First-principles data

HSE06 hybrid DFT gives the (100) surface of Ga4AlPSb4 (Imm2) (8.5 Å film) a calculated E_g^dir of 0.968 eV.
r2SCAN meta-GGA gives a sulfur-on-oxygen substitution (site 2 of 3) in EuAl₃B₄O₁₂ (R32) (1-in-24 replacement) (remark: doubtful: the reference from which the result counts may be unsound) a ΔE_sub of 5.03 eV.
DFT-LDA predicts that a (1 1 0)-oriented surface of Ag₂SiAs₂ (I-42d) (9.6 Å slab) has an E_vac − E_VBM of 5.24 eV.
HSE06 hybrid DFT gives a (1 1 0)-oriented surface of TiPt₂Cu (P4/mmm) (9.1 Å slab) a calculated energy gap of 0.00 eV.
rVV10 predicts that a zinc-on-copper substitution in copper metasilicate (CuSiO₃) (Pmma) (1-in-8 replacement) (remark: not the ground state) has a total spin moment m_s of the cell of 7 μB and a maximum spin magnetic moment on a single atom of 0.666 μB.
DFT (PBEsol) predicts that H substituting for O in Ba2MgUO6 (Fm-3m) (1 in 18) has a total spin moment m_s of the cell of 1 μB and a maximum spin magnetic moment on a single atom of 0.530 μB.
DFT (PBEsol) gives an antimony-on-tellurium substitution (site 1 of 3) in ordered Cd₀.₅Hg₀.₅S₀.₆₂₅Te₀.₃₇₅ (Pm) (1-in-6 replacement) (remark: doubtful: the moment doesn't fit the electron count, so bands are partly filled on this k-mesh) a total spin moment m_s of the cell of 0.667 μB and a maximum spin magnetic moment on a single atom of 0.146 μB.
TM predicts that the (11-20) surface of Cs2PtF6 (P-3m1) (6.2 Å film) has a calculated energy gap of 2.91 eV.
HSE06+D3 predicts that Zr₃S₃Se₂Te (Cm) has a calculated E_g^dir of 0.763 eV.
r²SCAN+SOC gives Hf substituting for Y (site 1 of 2) in YSi3 (I4/mmm) (12.5% Hf) a DOS within ~0.4 eV of E_F of 0.347 states/eV per atom.
HSE06 hybrid DFT predicts that a (1 1 0)-oriented surface of BeGeSb₂ (I-42d) (4.1 Å slab) has a calculated E_g^dir of 1.396 eV.
PET-OMat-S (machine-learned potential) predicts that Nb₃Mo₂Ru (Cmmm) has an isotropic shear modulus μ (Hill approximation) of 84.02 GPa, a VRH Young's modulus of 223.5 GPa, a VRH Poisson's ratio of 0.330, a longitudinal sound velocity v_l (polycrystalline) of 5.900 km s⁻¹, a polycrystalline transverse sound velocity of 2.973 km s⁻¹ and a Θ_D (elastic) of 388.7 K.